{"compound": "zincblende ZnS", "system": "Cr_Zn center, N↑ − N↓ equivalent to 4 μB at q = 0 and 5 μB at q = -1", "method": "HISS", "remark": "such values missed their lab check", "emission FWHM at 0 K for electron capture in charge state 0 [eV]": 0.21, "spectral width of the emission at T = 0 K (h⁺ capture, initial q = -1) [eV]": 0.21}
{"compound": "wurtzite ZnO", "space_group": "P63mc", "system": "Pt on Zn's site, net spin 1 μB at charge +1 and 0 μB at charge 0", "method": "HSE06 hybrid DFT", "remark": "the spin is unsure; such values missed their lab check", "spectral width of the emission at T = 0 K (h⁺ capture, initial q = 0) [eV]": 0.41}
{"compound": "GaN", "system": "nearest-neighbor Be_Ga–V_Ga pair, M_tot = 3 μ_B at q = -1, M_tot = 2 μ_B at q = -2, metastable state at q = -2", "method": "HISS", "remark": "the spin is unsure; such values missed their lab check", "emission FWHM at 0 K for electron capture in charge state -1 [eV]": 0.44, "spectral width of the emission at T = 0 K (h⁺ capture, initial q = -2) [eV]": 0.42}
{"compound": "HfZrO4", "space_group": "Pc", "system": "C on O's site, on the O site with 2 Hf + 2 Zr neighbours at a mean 2.19 Å, net spin 1 μB at charge -1 and 0 μB at charge -2", "method": "HISS", "remark": "one charge is never the lowest (negative U); the host also self-traps holes; such values missed their lab check", "spectral width of the emission at T = 0 K (h⁺ capture, initial q = -2) [eV]": 0.51}